DFT results

Crystal & Space group & Method & Ordinary index n$_{o}$ at 589 nm (E ⊥ c) & Refractive index along the c axis at 589 nm \\
\hline
CaCrO4 & I41/a & r2SCAN shifted to the HSE06 gap & 2.29 & 2.22 \\